First-principles data

r2SCAN meta-GGA predicts that Ge substituting for Sn in L12 Pt3Sn in Pm-3m (1 in 8) has a mean density of states in a window of roughly ±0.4 eV centred on EF of 0.329 states/eV per atom. r2SCAN+D3(BJ) gives orthorhombic Ag2GeS2Se in Cmc2_1 a formation energy per atom of -0.3 eV/atom. HSE06 hybrid DFT predicts that tetragonal InCu4Au4(100) in I4/m (t_film = 4.0 Å) has a calculated E_gap of 0.0 eV. GGA-PBEsol predicts that iridium on the cobalt site in orthorhombic CoAgF4 in Cmmm (substituted fraction x = 1/4) (remark: not the ground state) has a net spin magnetic moment per cell of 12 μ_B and a largest local magnetic moment (spin contribution) of 2.889 μ_B.